Computed values

## amorphous WO3 with 4.1 OH per nm² (a model of tungsten's native oxide), carrying the product of O-H* + Ru(acac)3 → O-Ru(acac)2* + Hacac, reaction Ru(acac)2* + H2 → RuH(acac)* + Hacac, 1.46 nm² cell, gas at 10 Pa
transition-state theory on rev-vdW-DF2//r2SCAN+rVV10 results
remark: not checked against measurements; an approximate top, which may be no true saddle; an unconfirmed saddle; one patch of a glass that a learned potential made; the precursor's own reaction is doubtful; with estimated vibrations
log10 of the net rate per site in s⁻¹, ignoring competing reactions (150 °C): -14.3
log10 of the net rate per site in s⁻¹, ignoring competing reactions (250 °C): -11.0
log10 of the net rate per site in s⁻¹, ignoring competing reactions (350 °C): -8.7
log10 of the net rate per site in s⁻¹, ignoring competing reactions (450 °C): -7.0

## clean (100)-oriented TiN surface, reaction Mo(cht)(CO)3 → C10H7MoO3* + H* (by C-H scission, on the surface's metal atoms; Mo(cht)(CO)3 = tricarbonyl(cycloheptatriene)molybdenum) at a full inhibitor layer of acetylacetone (enol) (bound by Hacac → C5H7O2* + ½ H2; 3.4 per nm²), lateral cell area 1.78 nm², under 10 Pa of gas
transition-state theory on r2SCAN+rVV10 results
remark: not checked against measurements; from a constrained structure, not a true saddle; its electronic state is in doubt; with estimated vibrations
log10 of the prefactor of the reaction from the adsorbed state in s⁻¹ (250 °C): 10.8
log10 of the rate constant of the reaction from the adsorbed state in s⁻¹ (250 °C): -35.3

## methylated amorphous SiO2 (a model of SiOCH), with 2.8 Si-CH3 and 1.4 OH per nm², carrying the product of O-H* + Mo(PhEt)2 → O-Mo(PhEt)(PhEt·H)*, reaction Mo(PhEt)(PhEt·H)* + H2 → MoH(PhEt)(PhEt·H)* + H* (with that H on an atom that held the fragment), 1.45 nm² cell
HSE06-D3(BJ)//r2SCAN+rVV10 results
remark: not checked against measurements; a product has no bond to the surface, and might desorb; one patch of a glass that a learned potential made; other bonds change too; the precursor's own reaction is doubtful; the slab may have a lower form
reaction energy (from the separated reactants to the adsorbed products): -0.37 eV

## a-HfO2 (6.7 OH/nm²), reaction [C6H6N]* + GaMe3 → Me* + [C6H6N]GaMe2 (GaMe3 = trimethylgallium) at a full inhibitor layer of aniline (bound by aniline + OH* → C6H6N* + H2O; 4.2 per nm²), less one molecule per cell,, supercell area of 1.19 nm²
HSE06-D3(BJ)//r2SCAN+rVV10 results
remark: not checked against measurements; one patch of a glass that a learned potential made
reaction energy (from the separated reactants to the separated products): 1.03 eV

## clean TiSi2(001) with the C54 structure, reaction C2H5O* → C2H4 + OH* at a full inhibitor layer of ethanol (bound by EtOH → C2H5O* + H*; 5.1 per nm²), supercell area of 1.57 nm²
transition-state theory on optB88-vdW//r2SCAN+rVV10 results
remark: r2SCAN+rVV10 missed its lab check on layers' densities and losses; a lower path may exist; the slab has a lower form
Arrhenius activation energy of the forward reaction (250 °C): 1.45 eV
log10 of the rate constant of the forward reaction in s⁻¹ (250 °C): -1.1
log10 of the reverse rate constant in s⁻¹ (250 °C): 5.2

## amorphous Si2N2O with 1.7 NH2, 3.4 OH and 3.4 NH per nm², reaction O-H* + Ru(PhEt)(Et-chd) → O-Ru(PhEt)(Et-chd·H)* (Ru(PhEt)(Et-chd) = (1-ethyl-1,4-cyclohexadiene)(ethylbenzene)ruthenium), 1.18 nm² cell, gas at 10 Pa
transition-state theory on rev-vdW-DF2//r2SCAN+rVV10 results
remark: this method missed its lab check on sticking probabilities; a lower path may exist; its edge-sharing tetrahedra may be unusually reactive; one patch of a glass that a learned potential made; the product can fall back, so it assumes a further step that takes 1 s; the slab has a lower form
log10 of the net rate per site in s⁻¹, ignoring competing reactions (150 °C): -14.6
log10 of the net rate per site in s⁻¹, ignoring competing reactions (250 °C): -14.9
log10 of the net rate per site in s⁻¹, ignoring competing reactions (350 °C): -15.1
log10 of the net rate per site in s⁻¹, ignoring competing reactions (450 °C): -15.3

## clean Cu(111) surface, (1-ethyl-1,4-cyclohexadiene)(ethylbenzene)ruthenium adsorbed on a full inhibitor layer of aniline (bound by aniline → C6H6N* + ½ H2; 5.4 per nm²), less one molecule per cell,, lateral cell area 1.48 nm², under 10 Pa of gas
transition-state theory on optB88-vdW//r2SCAN+rVV10 results
remark: not checked against measurements; with estimated vibrations
log10 of the equilibrium fractional coverage by the intact molecule, ignoring reactions (250 °C): -7.3

## clean Ru(0001) surface, reaction Al(iBu)3 → Al(iBu)2* + iBu* (Al(iBu)3 = triisobutylaluminium) at a full inhibitor layer of (dimethylamino)trimethylsilane (bound by SiMe3(NMe2) → SiC5H14N* + ½ H2; 1.9 per nm²), less one molecule per cell,, supercell area of 1.57 nm²
optB88-vdW//r2SCAN+rVV10 results
remark: not checked against measurements; from a constrained structure, not a true saddle
transition-state energy (relative to the separated reactants): -2.29 eV